Calculated properties

Ag₅Li₂ (space group C2/m) by DFT-PBE => shortest distance between two atoms 2.753 Å